Simulation summary

r²SCAN+rVV10 gives Bi10LaPbOSe8 in Cm a magnetization M of 0.0 Bohr magnetons per atom.

r²SCAN+U gives aluminum vanadate in P3_121 a magnetization M of 0.0 Bohr magnetons per atom.

r²SCAN+rVV10 predicts that InSc4N5 in R-3m has a magnetization M of 0.0 Bohr magnetons per atom.

HSE06 predicts that Zn4Mg13O17 in I4/m has a magnetization M of 0.0 Bohr magnetons per atom.

r2SCAN gives nickel in P6_3/mmc a magnetization M of 0.7 Bohr magnetons per atom. When Ni (Fm-3m) is measured, the saturation moment per atom is 0.616 μB (extrapolated to 0 K).

r2SCAN predicts that RbAlTh2Ti2O10 in P21/c has a magnetization M of 0.0 Bohr magnetons per atom.

r2SCAN predicts that K4Sc14S21 in Cm has a magnetization M of 0.0 Bohr magnetons per atom.

HSE06 gives scheelite strontium tungstate in I4_1/a a magnetization M of 0.0 Bohr magnetons per atom.

r²SCANh gives Al5Cr2V5O18 in P-1 a magnetization M of 0.0 Bohr magnetons per atom.

r2SCAN gives SrBa2H6 in P-62m a magnetization M of 0.0 Bohr magnetons per atom.

r2SCAN predicts that HfPt3Ag2Se6 in Cm has a magnetization M of 0.0 Bohr magnetons per atom.

r²SCANh gives Zr2LiN3 in P-3m1 a magnetization M of 0.0 Bohr magnetons per atom.

r2SCAN predicts that La3WO9B in P6_3 has a magnetization M of 0.0 Bohr magnetons per atom.

r2SCAN gives AgCu4Sc in F-43m a magnetization M of 0.0 Bohr magnetons per atom.

r²SCAN+rVV10 gives Ag2SrGeS4 in I222 a magnetization M of 0.0 Bohr magnetons per atom.

PBEsol predicts that Pd2NiBiTe3 in P3m1 has a magnetization M of 0.0 Bohr magnetons per atom.

r2SCAN predicts that PbSr6GeO2 in R32 has a magnetization M of 0.0 Bohr magnetons per atom.

r2SCAN gives HfSc4Pb2O12 in P-1 a magnetization M of 0.0 Bohr magnetons per atom.

HSE06 gives Co3Mg17O20 in I4/m a magnetization M of 0.0 Bohr magnetons per atom.

r2SCAN gives NbGaAl in Imm2 a magnetization M of 0.0 Bohr magnetons per atom.

r2SCAN gives Al5Zr2Ge in Cmmm a magnetization M of 0.0 Bohr magnetons per atom.

r2SCAN predicts that PtIr2Rb2Ge3 in P-42m has a magnetization M of 0.0 Bohr magnetons per atom.

r2SCAN predicts that Hg2Fe3Th in P6/mmm has a magnetization M of 0.0 Bohr magnetons per atom.

r²SCANh predicts that RuSr4O6 in R-3c has a magnetization M of 0.0 Bohr magnetons per atom.